First-principles data

According to r²SCAN, HoMnSi (Pnma) has a highest spin magnetic moment μ_spin in any atom-centred sphere with 4f moments left out of 3.59 μ_B and an energy by which the best altermagnetic configuration is favored over the best non-altermagnetic one of -29 meV per magnetic atom.